Simulation summary

crystal; space group; theory; result
ottemannite Sn2S3; Pnma; r²SCAN and r²SCAN+rVV10; "ε_inf 8.62; lattice contribution to the static dielectric constant 10.4; refractive index (RI) 2.94; birefringence Δn 0.070; reflectivity below the band gap 0.242; electronic polarisability 20.3 Å³ per formula unit"
AgCuAl₂Se₄; I4̄2m, No. 121; HSE06 hybrid DFT; "ε_inf 6.13; refractive index (RI) 2.48; birefringence Δn 0.047; reflectivity below the band gap 0.180; electronic polarisability 27.8 Å³ per formula unit"
BaNb₂O₃(PO₄)₂; R3̄c, No. 167; HSE06 hybrid DFT; "ε_inf 3.56; refractive index (RI) 1.89; birefringence Δn 0.075; reflectivity below the band gap 0.094; electronic polarisability 24.3 Å³ per formula unit"
CaAgSeF; P4/nmm, No. 129; r2SCAN meta-GGA; "ε_inf 5.44; lattice contribution to the static dielectric constant 13.8; refractive index (RI) 2.33; birefringence Δn 0.249; reflectivity below the band gap 0.160; electronic polarisability 10.5 Å³ per formula unit"
NiSi₃P₄; I4̄2m, No. 121; HSE06 hybrid DFT; "ε_inf 13.8; refractive index (RI) 3.71; birefringence Δn 0.106; reflectivity below the band gap 0.331; electronic polarisability 26.8 Å³ per formula unit"
SrPuO₄; C2/m, No. 12; HSE06 hybrid DFT; "ε_inf 6.05; refractive index (RI) 2.46; birefringence Δn 0.636; reflectivity below the band gap 0.178; electronic polarisability 12.2 Å³ per formula unit"
Ba₂RuH₆; Fm3̄m, No. 225; r2SCAN meta-GGA; "ε_inf 4.15; lattice contribution to the static dielectric constant 6.53; refractive index (RI) 2.04; birefringence Δn 0.000; reflectivity below the band gap 0.117; electronic polarisability 15.8 Å³ per formula unit"
NbBO₄; I4₁/amd, No. 141; HSE06 hybrid DFT; "ε_inf 5.04; refractive index (RI) 2.25; birefringence Δn 0.005; reflectivity below the band gap 0.147; electronic polarisability 7.30 Å³ per formula unit"
CaPdP2O7; Imma; r2SCAN meta-GGA; "ε_inf 3.35; lattice contribution to the static dielectric constant 6.50; refractive index (RI) 1.83; birefringence Δn 0.083; reflectivity below the band gap 0.086; electronic polarisability 14.5 Å³ per formula unit"
Na₂Te₄O₉; P1̄, No. 2; HSE06 hybrid DFT; "ε_inf 3.69; refractive index (RI) 1.92; birefringence Δn 0.286; reflectivity below the band gap 0.100; electronic polarisability 26.5 Å³ per formula unit"
Hg₂SnSiP₄; I4̄, No. 82; r2SCAN meta-GGA; "ε_inf 13.2; lattice contribution to the static dielectric constant 4.89; refractive index (RI) 3.63; birefringence Δn 0.035; reflectivity below the band gap 0.323; electronic polarisability 35.6 Å³ per formula unit"
BaBiO2(NO3); Cm; r2SCAN meta-GGA; "ε_inf 3.38; refractive index (RI) 1.84; birefringence Δn 0.110; reflectivity below the band gap 0.087; electronic polarisability 14.1 Å³ per formula unit; maximum polar-mode LO frequency ωLO 1478 cm^-1"
BaAsSe₂; C2, No. 5; r²SCAN and r²SCAN+rVV10; "ε_inf 7.03; lattice contribution to the static dielectric constant 7.26; refractive index (RI) 2.65; birefringence Δn 0.642; reflectivity below the band gap 0.205; electronic polarisability 19.7 Å³ per formula unit"
Ba₂CdUO₆; Fm3̄m, No. 225; HSE06 hybrid DFT; "ε_inf 4.05; refractive index (RI) 2.01; birefringence Δn 0.000; reflectivity below the band gap 0.113; electronic polarisability 19.5 Å³ per formula unit"
Ba₂CrNbO₆; Fm3̄m, No. 225; r²SCAN+U and HSE06; "ε_inf 4.96; lattice contribution to the static dielectric constant 19.7; refractive index (RI) 2.23; birefringence Δn 0.000; reflectivity below the band gap 0.145; electronic polarisability 17.8 Å³ per formula unit"
SrZnOSe; Cmc21; r2SCAN meta-GGA; "ε_inf 4.60; lattice contribution to the static dielectric constant 5.79; refractive index (RI) 2.15; birefringence Δn 0.186; reflectivity below the band gap 0.133; electronic polarisability 11.0 Å³ per formula unit"